{"formula": "Ni2ScZn", "sg": "P4/mmm, #123", "xc": "TM", "electronic DOS in a window of about ±0.2 eV centered on the Fermi energy [states/eV per atom]": 0.428}
{"formula": "In3GaSe4", "sg": "Pmm2", "case": "Hg substituting for Ga, 1 in 4", "xc": "r²SCAN+D3(BJ)", "remark": "doubtful: the moment doesn't fit the electron count, so bands are partly filled on this k-mesh", "net magnetic moment of the simulation cell (spin only) [Bohr magnetons]": 0.556, "largest atomic spin magnetic moment [Bohr magnetons]": 0.035}
{"formula": "Br2FKSn", "sg": "P21/m, #11", "case": "neutral bromine vacancy (5-fold site), 30-atom supercell", "xc": "r²SCAN+D3(BJ)", "net magnetic moment of the simulation cell (spin only) [Bohr magnetons]": 1, "largest atomic spin magnetic moment [Bohr magnetons]": 0.085}
{"formula": "Ta3W4", "sg": "I4/mmm, #139", "case": "(001) slab, t_film = 11.3 Å", "xc": "HSE12", "work function Φ [eV]": 4.23}
{"formula": "AgZn2Ga", "sg": "P4/mmm", "case": "(110) surface, 9.6 Å film", "xc": "r²SCAN+D4+SOC", "remark": "doubtful", "work function Φ [eV]": 4.26}
{"formula": "TbTlSe2", "sg": "R-3m", "case": "(11-20) surface, 6.2 Å film", "xc": "HSE", "largest atomic spin magnetic moment [Bohr magnetons]": 5.914}
{"formula": "CrISe", "sg": "P21/m, #11", "case": "sheet, number of layers: 1", "xc": "TM", "electron band mass [m_e]": 0.61}
{"formula": "NiAs-type titanium(II) selenide", "case": "tin atom occupying a titanium lattice site, on 1 of 18 sublattice sites", "xc": "GFN1-xTB (tight binding)", "electronic DOS in a window of about ±0.4 eV centered on the Fermi energy [states/eV per atom]": 3.673}
{"formula": "Ag2Bi2LiSc", "sg": "C2/m, #12", "xc": "GAM", "remark": "doubtful: the average over energy may be far from the value at the Fermi level itself, and can even change the other way", "electronic DOS in a window of about ±0.4 eV centered on the Fermi energy [states/eV per atom]": 0.361}
{"formula": "PSU", "sg": "P4/nmm, #129", "case": "(100) slab, t_film = 3.7 Å", "xc": "HISS", "remark": "doubtful: this k-mesh is coarse for a metal", "work function Φ [eV]": 5.10}
{"formula": "LiRhSnZr", "sg": "F-43m, #216", "case": "(110) slab, t_film = 9.0 Å", "xc": "GGA-PBEsol", "γ_surf [J m⁻²]": 1.76}
{"formula": "Sc3HfAl8", "sg": "P3m1", "case": "neutral Sc vacancy (next to 12 Al, 1 Hf and 3 Sc), 36-atom cell, from the pure elements", "xc": "r²SCAN", "formation enthalpy [eV]": 2.86}
{"formula": "Ag9Cu", "sg": "Pmmm, #47", "case": "(110) slab, t_film = 4.6 Å", "xc": "r²SCAN", "electronic DOS in a window of about ±0.2 eV centered on the Fermi energy [states/eV per atom]": 0.265}
{"formula": "HfMoN2", "sg": "P-6m2, #187", "case": "neutral boron interstitial defect, 32-atom supercell", "xc": "HSE", "electronic DOS in a window of about ±0.4 eV centered on the Fermi energy [states/eV per atom]": 0.324}
{"formula": "CaLaSi2", "sg": "Cmcm", "case": "(001) surface, 16.4 Å film", "xc": "BLYP", "work function Φ [eV]": 3.03}
{"formula": "ScBi3S6", "sg": "R-3", "case": "As substituting for S (site 2 of 2), 1 in 24", "xc": "r²SCAN+D3(BJ)", "net magnetic moment of the simulation cell (spin only) [Bohr magnetons]": 1, "largest atomic spin magnetic moment [Bohr magnetons]": 0.414}
{"formula": "L12 titanium trialuminide", "sg": "Pm-3m, #221", "case": "tin atom occupying a titanium lattice site, on 1 of 8 sublattice sites", "xc": "rev-vdW-DF2", "remark": "doubtful: it includes the strain energy of another functional's geometry", "substitution energy E_sub [eV]": 3.14}
{"formula": "NiCuAl3", "sg": "P3m1", "case": "neutral Cu-on-Al antisite (next to 6 Al, 3 Cu and 3 Ni), 30-atom cell, from the pure elements", "xc": "vdW-DF-C09", "remark": "doubtful: it includes the strain energy of another functional's geometry", "formation enthalpy [eV]": 0.57}
{"formula": "Ag3CuGe4P4S4", "sg": "R3m, #160", "xc": "PET-MAD-S 1.6 (machine-learned potential)", "cell volume per atom [Å^3/atom]": 20.9}
{"formula": "B4TiZr", "sg": "P6/mmm, #191", "case": "niobium atom occupying a titanium lattice site, 11.1% Nb doping", "xc": "HSE", "electronic DOS in a window of about ±0.4 eV centered on the Fermi energy [states/eV per atom]": 0.122}
{"formula": "La6Ir2CoAu", "sg": "R3", "case": "Ru substituting for Ir (next to 1 Au and 6 La), 1 in 6", "xc": "r²SCAN", "electronic DOS in a window of about ±0.4 eV centered on the Fermi energy [states/eV per atom]": 0.766}
{"formula": "BrNZn2", "sg": "Pna21, #33", "case": "(100) slab, t_film = 9.3 Å", "xc": "HSE", "electron affinity [eV]": 3.49}
{"formula": "BrCeCs2I5", "sg": "Cm, #8", "xc": "GGA-PBEsol", "heat of formation [eV/atom]": -1.63}
{"formula": "Mo3W2", "case": "(110) film, approximately 9 Å thick, with Nb on the outermost Mo sites", "xc": "HSE", "work function Φ [eV]": 4.73}
{"formula": "FeHf4Zn", "sg": "P4/mmm, #123", "xc": "r²SCAN+rVV10", "remark": "doubtful: a missing or small moment may come from starting with too little spin, or none", "electronic DOS in a window of about ±0.4 eV centered on the Fermi energy [states/eV per atom]": 0.672}
{"formula": "tetragonal platinous sulfide", "case": "tin atom occupying a platinum lattice site, on 1 of 16 sublattice sites", "xc": "r²SCAN", "substitution energy E_sub [eV]": 0.89}
{"formula": "GaPd2Y", "case": "(100) film, approximately 7 Å thick, with In on the outermost Ga sites", "xc": "HISS", "electronic DOS in a window of about ±0.2 eV centered on the Fermi energy [states/eV per atom]": 0.493}
{"formula": "TaNiP", "sg": "Pnma", "case": "(010) surface, 3.6 Å film", "xc": "HISS+SOC", "electronic DOS in a window of about ±0.2 eV centered on the Fermi energy [states/eV per atom]": 0.185}
{"formula": "Co5CuTi6", "sg": "Immm, #71", "case": "platinum atom occupying a cobalt lattice site (site 2 of 3), on 1 of 10 sublattice sites", "xc": "r²SCAN", "electronic DOS in a window of about ±0.4 eV centered on the Fermi energy [states/eV per atom]": 0.716, "degree of spin polarisation around EF [%]": 43.46, "net magnetic moment of the simulation cell (spin only) [Bohr magnetons]": 7.231, "largest atomic spin magnetic moment [Bohr magnetons]": 1.501}
{"formula": "CrCs2F6Na", "sg": "Fm-3m, #225", "case": "(110) slab, t_film = 12.2 Å", "xc": "HSEsol", "largest atomic spin magnetic moment [Bohr magnetons]": 2.588}
{"formula": "CsRbAu2", "sg": "Amm2", "case": "(010) surface, 12.3 Å film", "xc": "PET-OMat-S (machine-learned potential)", "γ_surf [J m⁻²]": 0.25}
{"formula": "Pb4S2SeTe", "sg": "P-1, #2", "case": "arsenic atom occupying a tellurium lattice site, on 1 of 4 sublattice sites", "xc": "r²SCAN", "lattice parameter a [angstrom]": 4.325, "lattice constant b [angstrom]": 7.484, "lattice constant c [angstrom]": 15.08, "average of the 6 shortest interatomic distances from the doping site [angstrom]": 2.996, "relative variation of the volume per atom [%]": -1.778}